H₃PO₄-mediated Si–O cleavage in the SiF₃-OAs(OH)₂ model of arsenic-doped oxide in aqueous solution, extra explicit waters: 3, etchant: 1 M, mechanism: associative, path: alternative to the lowest found
functional: r²SCAN-D4/SMD//B3LYP-D4
remark: this method missed its lab check
overall free-energy barrier ΔG‡ (25 °C, largest climb from the reactants or any earlier minimum): 54.6 kJ/mol

bare TiN(100), RuO4 adsorbed on a full inhibitor layer of thiophene (bound by thiophene → C4H3S* + ½ H2; 3.9 per nm²), less one molecule per cell,, 1.78 nm² cell
functional: transition-state theory on optB88-vdW//r²SCAN+rVV10
remark: not checked against measurements; its electronic state is in doubt; with estimated vibrations
activation energy of non-dissociative desorption at 250 °C (Arrhenius): 4.36 eV
150 °C rate constant for desorption as the intact molecule, as log10(k/s⁻¹): -34.2
250 °C rate constant for desorption as the intact molecule, as log10(k/s⁻¹): -24.3
350 °C rate constant for desorption as the intact molecule, as log10(k/s⁻¹): -17.5

low-density non-crystalline InGaZnO₄ (mass density 5.53 g/cm³), O atom (bonded to 2 Ga and 2 Zn; 2.51 Å from the defect) at interstitial H (charge -1; as H on metal; nearest metals Zn at 1.7 Å, Ga at 1.8 Å, Zn at 2.2 Å, Ga at 2.9 Å and Ga at 3.1 Å)
functional: LAK on r²SCAN geometries
remark: such values missed their lab check; a learned potential made the glass; usually not the lowest form at this charge
¹⁷O quadrupole coupling C_Q (eQV_zz/h): 4.16 MHz

ligand-exchange equilibrium [Hf(OH)₂(H₂O)₆]²⁺ + H₃PO₄ ⇌ [Hf(HPO₄)(H₂O)₆]²⁺ + 2 H₂O in water, ligand, in any protonation state: phosphate
functional: r²SCAN-D4/SMD//B3LYP-D4 with no outer waters
remark: not checked against measurements, and ωB97M-V/SMD's mean absolute error on binding constants is 8.1 log units
base-10 logarithm of the equilibrium constant at 25 °C: 7.5

the reaction POF3* → PF3* + O* on Ru(0001)
functional: optB88-vdW//rev-vdW-DF2
remark: not checked against measurements
surface reaction energy ΔE, each adsorbate in its own cell: -1.15 eV

dissociation of adsorbed BH₂F into adsorbed BH₂ and F on Rh(211)
functional: r²SCAN+rVV10//rev-vdW-DF2
remark: not checked against measurements; the slab's lower magnetic state isn't used
surface reaction energy ΔE, each adsorbate in its own cell: 0.42 eV

initially bare α-Al2O3(0001), after adsorbing 15.3 HF per nm², 1.37 nm² cell
functional: r²SCAN+rVV10
remark: a rebuilt layer, which a real surface needn't reach
mean Bader charge of added H bonded to 1 O: 0.64 e
average H–O bond length of added H bonded to 1 O: 0.978 Å

amorphous HfO2 with 6.7 OH per nm², reaction [C5H7O2]* + HfCp2Me2 → Me* + [C5H7O2]Hf(C5H5)2Me* (HfCp2Me2 = bis(cyclopentadienyl)dimethylhafnium) at a full inhibitor layer of acetylacetone (enol) (bound by Hacac + OH* → C5H7O2* + H2O; 3.3 per nm²), 1.19 nm² cell, gas at 10 Pa
functional: transition-state theory on optB88-vdW//r²SCAN+rVV10
remark: not checked against measurements; a higher saddle may lie on the way; a product has no bond to the surface, and might desorb; an unconfirmed saddle; one patch of a glass that a learned potential made; the product can fall back, so it assumes a further step that takes 1 s; with estimated vibrations
log10 of the net rate per site in s⁻¹ at 150 °C, ignoring competing reactions: -14.3
log10 of the net rate per site in s⁻¹ at 250 °C, ignoring competing reactions: -13.1
log10 of the net rate per site in s⁻¹ at 350 °C, ignoring competing reactions: -13.5